First-principles data

According to r²SCAN, the lead yttrium fluoride PbY2F8 (#12) has a magnetization M of 0.00 μ_B/atom.
According to r2SCAN+U, the magnesium vanadium oxide Mg2VO4 (#141) has a V/N of 10.3 Å3/atom.
According to GGA-PBEsol, ordered Zr0.75Ti0.25N (#166) has a ΔH_f of -1.90 eV atom⁻¹.
According to r²SCAN, Mn5Ga3 intermetallic (#65) has a ΔH_f of -0.18 eV atom⁻¹.
According to r2SCAN+rVV10, Tl2HgGeTe4 (#121) has a shear elastic modulus of 13 GPa and a modulus of elasticity of 33 GPa.
At the r²SCAN level, Pt2CuIn intermetallic (#123) shows a B_0 of 190 GPa.
At the r²SCAN level, the (001) surface plane of Au7ZnAl2 intermetallic (#139) shows a work function Φ of 4.44 eV.
At the PBEsol+DMFT at 600 K with a fixed double counting, paramagnetic level, Mn17Fe12 intermetallic (#217) shows a charge gap of the paramagnetic DMFT solution of 0.0 eV, a largest instantaneous local magnetic moment along one axis from DMFT of 3.76 Bohr magnetons and a largest persistent on-site moment along one axis in the paramagnetic DMFT solution of 3.61 Bohr magnetons.
According to r2SCAN+rVV10, GaNb4Te4Se4 (#160) has a volumetric mass density of 6.38 g cm⁻³, an E_hull (compound itself excluded from the hull) of -10 meV/atom and a cohesive energy (E_coh) of 4.68 eV atom⁻¹.
According to r²SCAN, Ni4Ir intermetallic (#87) has a magnetization M of 0.76 μ_B/atom.
According to diffusion Monte Carlo on cohesion (with LDA's fixed nodes), the magnesium aluminum telluride MgAl2Te4 (#82) has an atomisation energy per atom calculated with diffusion QMC of 3.38 eV atom⁻¹.
According to r²SCAN, the titanium ruthenium silicide TiRu5Si4 (#166) has a volumetric mass density of 8.70 g cm⁻³, a cohesive energy (E_coh) of 6.25 eV atom⁻¹ and a total DOS at the Fermi energy of 0.079 per eV per atom.